Computed values

With PBE, we obtain for Ge2 Rb1 Ru2 (space group Fddd) (-1% biaxial strain in the (100) plane) an E(ε) − E(0) of 1.642 meV atom⁻¹ and an avg. in-plane stress (+ = tension) of -1.138 GPa.